Computed values

r2SCAN+rVV10 run on α-cristobalite SiO2(101) with 4.9 single silanols per nm², band of the torsion of OH bonded to Zr (one mode per cell) at the reacting site after the step Zr-O-H* + Hf(NMe2)4 → Zr-O-Hf(NMe2)3* + HNMe2 (earlier: ZrCl4 binds at O-H and loses Cl as HCl, then H2O replaces the grafted group's Cl with OH, releasing HCl (three times)), 1.6 nm² cell (remark: the product may have lower forms; less sure, as it couples to atoms that were held) finished: share of the assigned vibration in the band = 46 %
r2SCAN ΔSCF on r2SCAN+rVV10 geometries run on amorphous HfO2 surface with F at an areal density of 6.7 atoms/nm², surface Hf atom (bonded to 6 O, and to O of the adsorbate; 4.0 Å below the adsorbate-free surface's top heavy atom) beside intact adsorbed acetylacetone (enol), coverage 0.84 × 10¹⁴ cm⁻² (remark: its lab check passed, but had no case like this; one small patch, and a learned potential made the glass; the surface is metastable, as it has a lower form; less sure for a transition metal in a compound) finished: Hf 4f7/2 relative binding energy (substrate line set to zero) = 0.04 eV, initial-state part of BE(Hf 4f7/2) − BE(substrate Hf 4f7/2) = 0.00 eV, relaxation contribution to the Hf 4f7/2 chemical shift with respect to the substrate peak = 0.04 eV